[r²SCAN] PbSb2O6 (lead metaantimonate) (P-31m): modulus of rigidity (G) = 48 GPa, elastic modulus (E) = 124 GPa
[r²SCAN] SrCu2Ga intermetallic (R-3m): B_0 = 61 GPa